First-principles data

the rubidium thallium plutonium selenide Rb₃TlPu₃Se₈ in #166 was studied in r2SCAN+rVV10, where its N_6s(EF) of Tl in states/(eV·Tl atom) equals 0.23, its N_6p(EF) of Tl in states/(eV·Tl atom) equals 0.010, its N_6d(EF) of Pu in states/(eV·Pu atom) equals 0.084, its N_5f(EF) of Pu in states/(eV·Pu atom) equals 2.83 and its N_4p(EF) of Se in states/(eV·Se atom) equals 0.061.

Within r2SCAN+rVV10, the manganese tantalum selenide MnTa₃Se₈ in #44 is found to have a N_3d(EF) of Mn in states/(eV·Mn atom) of 0.40, a N_5d(EF) of Ta in states/(eV·Ta atom) of 0.92 and a N_4p(EF) of Se in states/(eV·Se atom) of 0.11.

Within r2SCAN, intermetallic V₁₂Pt₃Al in #47 is found to have a N_3d(EF) of V in states/(eV·V atom) of 1.08, a N_5d(EF) of Pt in states/(eV·Pt atom) of 0.30 and a N_3p(EF) of Al in states/(eV·Al atom) of 0.14.

Rh6PtSn in C2/m was studied in r2SCAN, where its N_4d(EF) of Rh in states/(eV·Rh atom) equals 1.56, its N_5d(EF) of Pt in states/(eV·Pt atom) equals 1.23, its N_5s(EF) of Sn in states/(eV·Sn atom) equals 0.026 and its N_5p(EF) of Sn in states/(eV·Sn atom) equals 0.15.

Within r2SCAN, intermetallic HfIrZn in #63 is found to have a N_5d(EF) of Hf in states/(eV·Hf atom) of 0.42, a N_5d(EF) of Ir in states/(eV·Ir atom) of 0.18 and a N_3d(EF) of Zn in states/(eV·Zn atom) of 0.010.

intermetallic HfRh₃Al₂ in #123 was studied in r2SCAN, where its N_5d(EF) of Hf in states/(eV·Hf atom) equals 0.63, its N_4d(EF) of Rh in states/(eV·Rh atom) equals 0.28 and its N_3p(EF) of Al in states/(eV·Al atom) equals 0.14.

MnSn₂TeO₈ in #65 was studied in r2SCAN+U, where its N_3d(EF) of Mn in states/(eV·Mn atom) equals 0.50, its N_5s(EF) of Sn in states/(eV·Sn atom) equals 0.027, its N_5p(EF) of Sn in states/(eV·Sn atom) equals 0.004, its N_5s(EF) of Te in states/(eV·Te atom) equals 0.040, its N_5p(EF) of Te in states/(eV·Te atom) equals 0.002 and its N_2p(EF) of O in states/(eV·O atom) equals 0.059.

the magnesium rhodium gallium silicide Mg₄Rh₂GaSi in #187 was studied in r2SCAN, where its N_4d(EF) of Rh in states/(eV·Rh atom) equals 0.42, its N_4s(EF) of Ga in states/(eV·Ga atom) equals 0.071, its N_4p(EF) of Ga in states/(eV·Ga atom) equals 0.79 and its N_3p(EF) of Si in states/(eV·Si atom) equals 0.58.

ordered LaTe₀.₂₅S₀.₇₅ in #194 was studied in r2SCAN+rVV10, where its N_5d(EF) of La in states/(eV·La atom) equals 0.51, its N_4f(EF) of La in states/(eV·La atom) equals 0.11, its N_5s(EF) of Te in states/(eV·Te atom) equals 0.002, its N_5p(EF) of Te in states/(eV·Te atom) equals 0.037 and its N_3p(EF) of S in states/(eV·S atom) equals 0.038.

Ni2GaAl4 in R-3m was studied in r2SCAN, where its N_3d(EF) of Ni in states/(eV·Ni atom) equals 0.30, its N_4s(EF) of Ga in states/(eV·Ga atom) equals 0.042, its N_4p(EF) of Ga in states/(eV·Ga atom) equals 0.47 and its N_3p(EF) of Al in states/(eV·Al atom) equals 0.35.

Within r2SCAN, intermetallic ScZr₄Cu in #123 is found to have a N_3d(EF) of Sc in states/(eV·Sc atom) of 1.17, a N_4d(EF) of Zr in states/(eV·Zr atom) of 0.91 and a N_3d(EF) of Cu in states/(eV·Cu atom) of 0.11.

Within r2SCAN, La3Al2Ge4 in C2/m is found to have a N_5d(EF) of La in states/(eV·La atom) of 0.58, a N_4f(EF) of La in states/(eV·La atom) of 0.12, a N_3p(EF) of Al in states/(eV·Al atom) of 0.23, a N_4s(EF) of Ge in states/(eV·Ge atom) of 0.073 and a N_4p(EF) of Ge in states/(eV·Ge atom) of 0.21.

intermetallic TiAgAl₂ in #123 was studied in r2SCAN, where its N_3d(EF) of Ti in states/(eV·Ti atom) equals 1.27, its N_4d(EF) of Ag in states/(eV·Ag atom) equals 0.058 and its N_3p(EF) of Al in states/(eV·Al atom) equals 0.31.

intermetallic Ti₁₁Co₄In₉ in #65 was studied in r2SCAN, where its N_3d(EF) of Ti in states/(eV·Ti atom) equals 0.70, its N_3d(EF) of Co in states/(eV·Co atom) equals 0.23, its N_5s(EF) of In in states/(eV·In atom) equals 0.013 and its N_5p(EF) of In in states/(eV·In atom) equals 0.10.

the lanthanum rhodium antimonide La₄RhSb in #15 was studied in r2SCAN, where its N_5d(EF) of La in states/(eV·La atom) equals 0.74, its N_4f(EF) of La in states/(eV·La atom) equals 0.088, its N_4d(EF) of Rh in states/(eV·Rh atom) equals 0.21, its N_5s(EF) of Sb in states/(eV·Sb atom) equals 0.020 and its N_5p(EF) of Sb in states/(eV·Sb atom) equals 0.16.

Within r2SCAN, intermetallic Sr₂Mg₄AlSn₃ in #115 is found to have a N_4d(EF) of Sr in states/(eV·Sr atom) of 0.23, a N_3p(EF) of Al in states/(eV·Al atom) of 0.41, a N_5s(EF) of Sn in states/(eV·Sn atom) of 0.022 and a N_5p(EF) of Sn in states/(eV·Sn atom) of 0.47.